DFT results

- Rh$_{2}$Te [P31m], neutral vacant Te site (site 2 of 2), 27-atom simulation cell, Rh-rich chemical potentials: r2SCAN E$_{f}$ 2.59 eV
- Nb$_{4}$Si$_{3}$W [I4/mcm], (101)-oriented surface, slab thickness = 4.5 Å: PBEsol WF 4.24 eV
- Cr$_{2}$HfN$_{5}$Zr$_{2}$ [C2/m], (010)-oriented surface, slab thickness = 8.9 Å: PBEsol calculated electronic band gap 0.00 eV
- NbO$_{5}$V [P4/nmm], neutral vacant vanadium site, simulation box of 28 atoms: PBEsol net spin magnetization integrated over the cell 5 μ_B, maximum local spin moment 0.919 μ_B
- GaMgPd [P$\bar{6}$m2], neutral vacant Pd site, 36-atom cell, chemical potentials of the pure elements: rev-vdW-DF2 (remark: doubtful: it includes the strain energy of another functional's geometry) E$_{f}$ 1.78 eV
- LaLiPd [P$\bar{6}$2m]: PET-OMAD-S (machine-learned potential) mean atomic volume 21.5 A^3/atom
- Sc2Cr2CSi2 [C2/m], (100) surface, 12.7 Å film: PBEsol+DMFT largest local d moment surviving at long times in the paramagnet 3.570 μ_B, maximum short-time (τ = 0) d-shell moment 3.785 μ_B
- FeO$_{3}$Zn [R$\bar{3}$]: r2SCAN near-Fermi-level density of states (DOS, window half-width ≈ 0.4 eV) 0.327 states/eV per atom, degree of spin polarisation around E$_{F}$ 95.42 %, maximum local spin moment 3.376 μ_B
- Co$_{3}$Ni$_{4}$Pt$_{2}$ [C2/m], (100)-oriented surface, slab thickness = 11.4 Å: HISS WF 4.38 eV
- Cs2CoSiO4 [Cmc21], V substituting for Si, 1 in 4: r2SCAN net spin magnetization integrated over the cell 11 μ_B, maximum local spin moment 2.483 μ_B
- SSb$_{2}$Te$_{2}$ [Pm], sheet, 1-layer: HSE06+D3 (remark: doubtful) valence band maximum below the vacuum level 5.66 eV
- Se$_{8}$TaTiZr$_{2}$ [C2/m]: HSE12 near-Fermi-level density of states (DOS, window half-width ≈ 0.4 eV) 0.251 states/eV per atom
- Ba$_{3}$P$_{4}$Zn$_{2}$ [C2/m]: SevenNet-l3i5 (machine-learned potential) minimum optical phonon frequency ω$_{min}$ at the Γ point (imaginary modes negative) 56.19 cm-1
- Sn$_{3}$SrTi [P6$_{3}$/mmc], (11$\bar{2}$0)-oriented surface, slab thickness = 6.9 Å: SevenNet-l3i5 (machine-learned potential) γ$_{surf}$ 0.66 J m⁻²
- CoZr$_{2}$ [I4/mcm]: PBEsol near-Fermi-level density of states (DOS, window half-width ≈ 0.4 eV) 1.186 states/eV per atom
- barite (barium sulphate), neutral vacant O site (site 2 of 3), 48-atom cell, chemical potentials of the pure elements: OFR2 (remark: doubtful: it includes the strain energy of another functional's geometry) E$_{f}$ 2.66 eV
- CoGe$_{2}$PdSi$_{2}$ [R3m], (11$\bar{2}$0)-oriented surface, slab thickness = 5.9 Å: r2SCAN+rVV10 calculated electronic band gap 0.00 eV
- Au$_{3}$Ga$_{4}$PdY$_{2}$ [P$\bar{4}$m2], neutral vacant Au site (5-fold site), simulation box of 30 atoms: PBEsol near-Fermi-level density of states (DOS, window half-width ≈ 0.4 eV) 0.509 states/eV per atom
- Co$_{7}$Ru$_{5}$ [P3m1]: r2SCAN length of lattice vector a 2.620 angstrom, c-axis length 24.41 angstrom
- Cd$_{2}$Yb [P6$_{3}$/mmc], (10$\bar{1}$0)-oriented surface, slab thickness = 10.2 Å: r2SCAN (remark: doubtful) near-Fermi-level density of states (DOS, window half-width ≈ 0.2 eV) 1.939 states/eV per atom
- As$_{2}$Ga$_{6}$P$_{3}$Sb [Pm], neutral vacant Ga site (site 1 of 6), simulation box of 24 atoms: BEEF-vdW maximum local spin moment 0.149 μ_B
- Sn4PtS2Se8 [P3m1]: vdW-DF2 calculated energy gap between occupied and unoccupied states 0.193 eV
- GeSi2 [I41/amd], (101) surface, 15.2 Å film, hydrogen-capped: HSE12s valence band maximum below the vacuum level 4.90 eV
- Hf4CuZn [P4/mcc]: PBEsol mean atomic volume 18.3 A^3/atom